DFT results

compound	space group	system	method	result
hexagonal Au1 Mg3	P6₃/mmc	-	r2SCAN	density 5.58 g/cm³; energy above competing phases 19 meV/atom; states at Fermi level 0.27 per eV per atom
rhombohedral Hf3 N1	R-3c	isolated Mg impurity	r2SCAN	heat of solution of Mg 1.44 eV; heat of solution of Mg at saturation 1.44 eV; change of volume by one atom of Mg -1.4 Å³